Calculated properties

r2SCAN predicts that Hf2AuZn2 [P4/mbm] has an absorptive part of the interband relative permittivity at 0.5 eV of 50, an absorptive part of the interband relative permittivity at 0.75 eV of 29, an absorptive part of the interband relative permittivity at 1 eV of 24, an absorptive part of the interband relative permittivity at 1.25 eV of 22, an absorptive part of the interband relative permittivity at 1.5 eV of 20 and an absorptive part of the interband relative permittivity at 2 eV of 19. r2SCAN predicts that CaPd2As2 [P4/nmm] has an absorptive part of the interband relative permittivity at 0.5 eV of 70, an absorptive part of the interband relative permittivity at 0.75 eV of 55, an absorptive part of the interband relative permittivity at 1 eV of 34, an absorptive part of the interband relative permittivity at 1.25 eV of 30, an absorptive part of the interband relative permittivity at 1.5 eV of 21 and an absorptive part of the interband relative permittivity at 2 eV of 8.8. r2SCAN gives YScAg2 intermetallic [P4/mmm] an absorptive part of the interband relative permittivity at 3 eV of 7.3 and an absorptive part of the interband relative permittivity at 5 eV of 6.5. r2SCAN gives ScMgIn intermetallic [P3m1] an absorptive part of the interband relative permittivity at 0.5 eV of 52, an absorptive part of the interband relative permittivity at 0.75 eV of 52, an absorptive part of the interband relative permittivity at 1 eV of 35, an absorptive part of the interband relative permittivity at 1.25 eV of 31, an absorptive part of the interband relative permittivity at 1.5 eV of 24 and an absorptive part of the interband relative permittivity at 2 eV of 21.